Simulation summary

With r2SCAN+rVV10, we obtain for TlCu2AsCl6 [R-3] an electron mass (in the ab plane) of 0.57 m_e and an electron mass (along c) of 1.0 m_e.

Calculations on CaCoF5 [C2/m] with r2SCAN+U yield a mean spins with what they induce (Co) of 4 μB.

Calculations on Zr6CrSb2 [P-62m] with DFT-r2SCAN yield a largest spin moment within a sphere of 2.63 μB.

With r2SCAN+rVV10, we obtain for C24H12Cl4FeO10S8 [C2/m] a plasma frequency of 0.85 eV, a rms Fermi velocity of 1.64 ×10⁵ m/s, a resistivity times mean free path of 147 ×10⁻¹⁶ Ω m², a lowest plasma frequency of 0.03 eV, a highest plasma frequency of 1.40 eV and a resistivity times mean free path along best axis of 66.1 ×10⁻¹⁶ Ω m².